Calculated properties

α-cristobalite SiO2(101) with 4.9 single silanols per nm², C atom (in C12H31AlN3; bonded to 3 H and C; 1.8 Å above the adsorbate-free surface's top heavy atom; one of 3 alike) of reacted Al(NEt2)3 (turned into C12H31AlN3 (with H from the slab, on O)), coverage 0.61 per nm²
functional: HSE06 ΔSCF on r2SCAN+rVV10 geometries
remark: not checked against measurements; other products may be lower
core-level C 1s binding-energy shift (relative to C bonded to 3 H and C in gaseous Al(NEt2)3): 0.49 eV

OH-terminated amorphous Al2O3 (7.2 OH nm⁻²), C atom (bonded to 3 H and Al; one of 2 alike) of intact adsorbed AlMe2Cl, adsorption density 0.90 nm⁻²
functional: HSE06 ΔSCF on r2SCAN+rVV10 geometries
remark: not checked against measurements; one small patch, and a learned potential made the glass; the surface is metastable, as it has a lower form; a bond of the surface opens
chemical shift of the carbon 1s binding energy relative to carbon bound to 3 H and Al in vapour-phase dimethylaluminium chloride: -1.45 eV

SiO2 on the basal planes of 4H-SiC, C atom (bonded to 4 Si at 1.78 to 1.87 Å; 2.7 Å from the defect's centre; 1.6 Å into the 4H-SiC from the interface at the Si face (0001) of 4H-SiC) at interstitial H (charge -1; 0.6 Å into the amorphous SiO2 from the interface at the Si face (0001) of 4H-SiC) in a stack
functional: PBEsol ΔSCF on HSE06 geometries
remark: atoms' shifts narrowly missed their lab check; one small model of the interface
C 1s XPS chemical shift from the mean binding energy in the defect-free 4H-SiC interior: -1.19 eV
initial-state contribution to the C 1s core-level shift relative to the mean line position inside defect-free 4H-SiC: -1.34 eV
core-hole screening component of the carbon 1s XPS shift from the mean peak position inside the 4H-SiC without the defect: 0.15 eV

bare Cu(111), C atom (bonded to 3 F and C; one of 2 alike) of intact adsorbed hexafluoroacetylacetone (enol), coverage 1.14 per nm²
functional: PBEsol ΔSCF on r2SCAN+rVV10 geometries
remark: not checked against measurements
core-level C 1s binding-energy shift (relative to C bonded to 3 F and C in gaseous Hhfac, 1.34, 1.34, 1.34 and 1.52 Å from its heavy neighbours, after adding the adsorbate-free surface's work function): -2.92 eV

Si(100)-(2×1), with one OH and one H on each dimer, and every OH on the same side of the row, C atom (in C6H10; bonded to 3 H and C; one of 2 alike) of reacted 3-hexyne (inserted into a surface Si-Si bond), coverage 0.85 per nm²
functional: r2SCAN ΔSCF on r2SCAN+rVV10 geometries
remark: not checked against measurements; other products may be lower
core-level C 1s binding-energy shift (relative to C bonded to 3 H and C in gaseous hexyne): -1.18 eV
initial-state part of the C 1s shift (relative to C bonded to 3 H and C in gaseous hexyne): 0.23 eV
final-state (screening) part of the C 1s shift (relative to C bonded to 3 H and C in gaseous hexyne): -1.41 eV

β-Si3N4(0001) termination carrying 6.0 NH2 + 6.0 NH per nm², C atom (bonded to 3 H and O; one of 4 alike) of intact adsorbed Hf(OMe)4, adsorption density 0.67 nm⁻²
functional: r2SCAN ΔSCF on r2SCAN+rVV10 geometries
remark: not checked against measurements
C 1s BE shift referenced to C with 3 H and one O as bonded neighbours in Hf(OMe)4 vapour: -1.55 eV
initial-state part of the C 1s shift (relative to C bonded to 3 H and O in gaseous Hf(OMe)4): -0.51 eV
final-state (screening) part of the C 1s shift (relative to C bonded to 3 H and O in gaseous Hf(OMe)4): -1.04 eV

O-covered Mo(110) (0.50 ML, threefold sites, 2×1), C atom (in CH3AlCl; bonded to 3 H and Al) of reacted AlMe2Cl (split into CH3AlCl (on Mo and O) and CH3 (on Mo)), adsorption density 0.89 nm⁻²
functional: RPBE ΔSCF on r2SCAN+rVV10 geometries
remark: not checked against measurements; other products may be lower; the hole is probably overscreened in this small cell
chemical shift of the carbon 1s binding energy relative to carbon bound to 3 H and Al in vapour-phase dimethylaluminium chloride, after adding the work function that the surface has before adsorption: -0.80 eV

hydroxylated rutile SnO2(110), with 4.7 terminal OH and 4.7 bridging OH per nm², C atom (in C3H9Si; bonded to 3 H and Si; one of 3 alike) of the adsorbed product of the step O-H* + SiMe3(NMe2) → O-SiMe3* + HNMe2, coverage 0.78 per nm²
functional: PBEsol ΔSCF on r2SCAN+rVV10 geometries
remark: not checked against measurements; the product may have lower forms
shift in carbon 1s binding energy from its value for C bonded to 3 H and one Si in N,N-dimethyltrimethylsilylamine vapour: -0.87 eV

hydroxylated m-HfO2(-111) slab with 2.3 singly coordinated and 2.3 bridge-bonded OH groups per nm² of surface, C atom (in C6H15HfN2; bonded to 3 H and C; C-C 1.51 Å) of the adsorbed product of the step O-Hf(NEtMe)3* → O-Hf(NEtMe)(NMeCHMe)* + HNEtMe (earlier: Hf(NEtMe)4 binds at O-H and loses NEtMe as HNEtMe), adsorption density 0.76 nm⁻²
functional: r2SCAN ΔSCF on r2SCAN+rVV10 geometries
remark: not checked against measurements; the product may have lower forms
shift in C 1s binding energy from that of C bonded to 3 H and another C in tetrakis(ethylmethylamino)hafnium vapour: -0.53 eV
initial-state part of the C 1s shift (relative to C bonded to 3 H and C in gaseous Hf(NEtMe)4): 0.37 eV
final-state (screening) part of the C 1s shift (relative to C bonded to 3 H and C in gaseous Hf(NEtMe)4): -0.90 eV

cubic diamond (C), germanium-vacancy complex, charge -2, atom: C with 3 C at 1.51 to 1.53 Å and 1 Ge at 2.00 Å, 2.0 Å from the defect
functional: PBEsol ΔSCF on r2SCAN geometries
remark: such values missed their lab check
C 1s core-level binding energy shift from the defect-free crystal: -3.50 eV

clean W(110), C atom (in C8H10O2Ru; bonded to O and Ru, and to 3 W of the surface; C-O 1.38 Å, C-Ru 2.10 Å, C-surface W 2.05 to 2.33 Å) of reacted tricarbonyl(2,3-dimethylbutadiene)ruthenium (split into C8H10O2Ru (on W) and CO (on W)), adsorption density 0.88 nm⁻²
functional: PBEsol ΔSCF on r2SCAN+rVV10 geometries
remark: not checked against measurements; other products may be lower
C 1s core-level shift (work function of the adsorbate-free surface added) with respect to C bound to O and Ru in gaseous Ru(dmbd)(CO)3: -3.41 eV

bare RuAl(110), C atom (in C8H12Pt; bonded to 3 H and Pt) of reacted Pt(MeCp)Me3 (split into C8H12Pt (on Al and Ru), CH3 (on Al and Ru) and H (on Ru)), coverage 1.00 per nm²
functional: r2SCAN ΔSCF on r2SCAN+rVV10 geometries
remark: not checked against measurements; other products may be lower
C 1s CLS vs. C bonded to 3 H and Pt in gaseous (CH3C5H4)Pt(CH3)3, aligned to the vacuum level by adding the adsorbate-free slab's work function: -1.20 eV
initial-state part of the C 1s shift (relative to C bonded to 3 H and Pt in gaseous Pt(MeCp)Me3, after adding the adsorbate-free surface's work function): 0.78 eV
final-state (screening) part of the C 1s shift (relative to C bonded to 3 H and Pt in gaseous Pt(MeCp)Me3, after adding the adsorbate-free surface's work function): -1.98 eV

bare NiAl(110), C atom (in CO; bonded to O, and to Ni of the surface) of reacted Ni(CO)4 (split into C3NiO3 (on Al and Ni) and CO (on Ni)), coverage 1.08 per nm²
functional: PBEsol ΔSCF on r2SCAN+rVV10 geometries
remark: not checked against measurements; other products may be lower
C 1s BE shift (adsorbate-free surface WF added, ref. C bound to O and Ni in Ni(CO)4 gas): -2.98 eV

clean Rh(111), C atom (bonded to 3 H and C; C-C 1.51 Å) of intact adsorbed acetylacetone (enol), adsorption density 1.01 nm⁻²
functional: PBEsol ΔSCF on r2SCAN+rVV10 geometries
remark: not checked against measurements
core-level C 1s binding-energy shift (relative to C bonded to 3 H and C in gaseous Hacac, 1.50 Å from its heavy neighbour, after adding the adsorbate-free surface's work function): -1.38 eV

clean Ru(0001), C atom (in C10H9Ru; bonded to H, 2 C and Ru; one of 7 alike) of the adsorbed product of the step RuCp2 → C10H9Ru* + H* (RuCp2 dissociates at a C-H bond of a ring), adsorption density 0.99 nm⁻²
functional: PBEsol ΔSCF on r2SCAN+rVV10 geometries
remark: not checked against measurements; the product may have lower forms; the hole is probably overscreened in this small cell; a charge-transfer final state, so the main line may lie higher
chemical shift of the carbon 1s binding energy relative to C with one H, 2 C and one Ru as neighbours in ruthenocene vapour, with the surface's pre-adsorption work function added: -0.13 eV

tungstenite (WS2) (P63/mmc, no. 194), carbon on the sulfur site complexed with the hydrogen interstitial, 2H polytype, at the measured lattice, charge -1, atom: C with 1 H at 1.09 Å and 3 W at 2.11 Å, part of the defect
functional: r2SCAN ΔSCF
remark: such values missed their lab check
C 1s BE shift referenced to the carbon-on-sulfur defect with charge -2: 1.18 eV
initial-state contribution to the C 1s core-level shift relative to substitutional C on the S site in charge state -2: 0.72 eV
final-state relaxation contribution to the C 1s BE shift (reference: C on the S sublattice at charge -2): 0.46 eV

bare TiN(100) surface, C atom (in C3H7Cl2Si; bonded to 2 H and 2 C) of reacted Si(nPr)Cl3 (split into C3H7Cl2Si (on Ti) and Cl (on Ti)), adsorption density 0.86 nm⁻²
functional: PBEsol ΔSCF on r2SCAN+rVV10 geometries
remark: not checked against measurements; other products may be lower; the hole is probably overscreened in this small cell; a charge-transfer final state, so the main line may lie higher
core-level C 1s binding-energy shift (relative to C bonded to 2 H and 2 C in gaseous Si(nPr)Cl3, after adding the adsorbate-free surface's work function): -2.50 eV

bare MgO(100) surface, C atom (bonded to 3 H and N; one of 6 alike) of intact adsorbed ZrCp(NMe2)3, adsorption density 0.71 nm⁻²
functional: r2SCAN ΔSCF on r2SCAN+rVV10 geometries
remark: not checked against measurements; a bond of the surface opens
XPS chemical shift of C 1s relative to carbon bonded to 3 H and N in gaseous cyclopentadienyl tris(dimethylamino)zirconium: -0.65 eV
initial-state part of the C 1s shift (relative to C bonded to 3 H and N in gaseous ZrCp(NMe2)3): 0.41 eV
final-state (screening) part of the C 1s shift (relative to C bonded to 3 H and N in gaseous ZrCp(NMe2)3): -1.06 eV

bare β-Ga2O3 (010) surface, C atom (in C5HF6O2; bonded to H and 2 C, and to Ga of the surface) of reacted hexafluoroacetylacetone (enol) (split into C5HF6O2 (on Ga and O) and H (on O)), adsorption density 0.73 nm⁻²
functional: HSE06 ΔSCF on r2SCAN+rVV10 geometries
remark: not checked against measurements; the surface is metastable, as it has a lower form; other products may be lower
ΔE_B(C 1s) relative to C bound to H and 2 C in gaseous H(hfac): -1.33 eV

bare a-InGaZnO4, C atom (in C5HF6O2; bonded to 3 F and C; one of 2 alike) of reacted hexafluoroacetylacetone (enol) (split into C5HF6O2 (on In and Zn) and H (on O)), adsorption density 0.86 nm⁻²
functional: r2SCAN ΔSCF on r2SCAN+rVV10 geometries
remark: not checked against measurements; one small patch, and a learned potential made the glass; other products may be lower; less sure, as electrons probably drifted into a level that the hole pulls down
shift in C 1s binding energy from that of C bonded to 3 F and C in hexafluoroacetylacetone vapor (1.32, 1.34, 1.35 and 1.54 Å from its non-hydrogen neighbors): -0.64 eV
final-state (screening) part of the C 1s shift (relative to C bonded to 3 F and C in gaseous Hhfac, 1.32, 1.34, 1.35 and 1.54 Å from its heavy neighbours): -1.10 eV

bare NiSi(010), in the setting Pnma, whose b is the shortest axis, C atom (in CO; bonded to O, and to Ni of the surface) of reacted Cr(CO)6 (split into C5CrO5 (on Ni and Si) and CO (on Ni)), coverage 0.89 per nm²
functional: r2SCAN ΔSCF on r2SCAN+rVV10 geometries
remark: not checked against measurements; the thin slab distorts; the surface is metastable, as it has a lower form; other products may be lower
C 1s BE shift (adsorbate-free surface WF added, ref. C bound to O and Cr in Cr(CO)6 gas): -2.70 eV
initial-state part of the C 1s shift (relative to C bonded to O and Cr in gaseous Cr(CO)6, after adding the adsorbate-free surface's work function): -0.14 eV
final-state (screening) part of the C 1s shift (relative to C bonded to O and Cr in gaseous Cr(CO)6, after adding the adsorbate-free surface's work function): -2.56 eV

bare AlN(10-10) surface, C atom (bonded to H, N and C; one of 2 alike) of intact adsorbed pyridine, adsorption density 1.08 nm⁻²
functional: PBEsol ΔSCF on r2SCAN+rVV10 geometries
remark: not checked against measurements; less sure, as electrons probably drifted into a level that the hole pulls down
core-level C 1s binding-energy shift (relative to C bonded to H, N and C in gaseous pyridine): -0.13 eV